When a substitutional zinc dopant paired with interstitial cobalt (Zn_Si–Co_i) in diamond cubic silicon (Fd-3m, no. 227) (charge 0, spin 1/2, about Cs symmetry, nucleus: Co with 1 Zn at 2.40 Å and 9 Si at 2.46 to 2.84 Å, part of the defect and with the most spin) is calculated with r2SCAN on HSE06 geometries (remark: not checked against measurements; the ground state is unsure; may be spin-contaminated), the ⁵⁹Co nuclear quadrupole coupling constant is 11.6 MHz.
We ran HSE06 on interstitial cobalt (Co_i) in germanium-I (at the measured lattice, charge +1, spin 1, about Td symmetry, nucleus: Co with 10 Ge at 2.52 to 2.85 Å, part of the defect and with the most spin) (remark: not checked against measurements) and found that its ⁵⁹Co nuclear quadrupole coupling constant is 0.00 MHz.
When Co on Si's site in 3C-SiC (F-43m) (3C polytype, charge 0, spin 1/2, about Cs symmetry, nucleus: Co with 4 C at 1.93 to 1.94 Å, part of the defect and with the most spin) is calculated with DD-PBE0 on HSE06 geometries (remark: not checked against measurements), the ⁵⁹Co nuclear quadrupole coupling constant is -102 MHz.
When Co on B's site in BN (F-43m) (charge -1, spin 3/2, about Td symmetry, nucleus: Co with 4 N at 1.82 Å, part of the defect and with the most spin) is calculated with DD-PBE0 on HSE06 geometries (remark: not checked against measurements), the ⁵⁹Co nuclear quadrupole coupling constant is 0.00 MHz.
When a cobalt-on-hafnium substitution (Co_Hf) in ordered Hf0.5Zr0.5O2 (Pc, no. 7) (polar orthorhombic phase, Hf and Zr in alternate (001) planes, charge +1, spin 1, about C1 symmetry, nucleus: Co with 6 O at 1.85 to 1.95 Å, part of the defect and with the most spin) is calculated with PBEsol on HSE06 geometries (remark: not checked against measurements; a lower, rearranged state exists; the ground state is unsure; another electronic state than HSE06's), the ⁵⁹Co nuclear quadrupole coupling constant is -85.4 MHz.